optB86b-vdW run on Ge3Te4 (R-3m, no. 166) finished: ΔEf = -0.06 eV/atom
an optimally tuned hybrid with spin-orbit coupling run on BiBO3 (P21/c, no. 14) finished: calculated bandgap energy = 4.67 eV
r2SCAN+U+rVV10, without spin-orbit coupling, over all directions run on wolframite-type MnMoO4 (P2/c) finished: me* = 2.85 mₑ
r²SCAN run on NiGa35N36 (P3m1, no. 156) finished: max. atomic moment = 1.72 μB, saturation magnetization = 0.00 T, energy by which FM order is favored over the best competing order = -8 meV per magnetic atom
r²SCAN run on Bi2TeO6 (C2/c, no. 15) finished: self-trapped hole (STH) level above Ev = 1.18 eV, STH binding energy = 0.45 eV
r²SCAN run on SrZrGe2O7 (P21/c, no. 14) finished: bulk modulus K = 88 GPa
r2SCAN+rVV10 run on SrMo6Te6 (P-6, no. 174) finished: G = 27 GPa, Young's modulus of elasticity = 68 GPa
r²SCAN run on Co7Ge (Pmm2, no. 25), Cl_i (remark: with the framework broken) finished: Cl binding energy (one added atom) = -4.43 eV
r²SCAN run on TbRu3B2 (P6/mmm, no. 191) finished: bulk modulus K = 237 GPa
r2SCAN+rVV10 run on Ag2MgTe2 (P-3m1) finished: G = 22 GPa, Young's modulus of elasticity = 59 GPa
the study of doping limits (r2SCAN, against HSE06's band edges) run on Li2Zn2Mo2O9 (P-3c1) finished: n-type doping limit below the CBM = 0.67 eV
GGA-PBEsol run on NbAs(114) surface (I41md, no. 109) finished: surface energy σ = 2.26 J/m²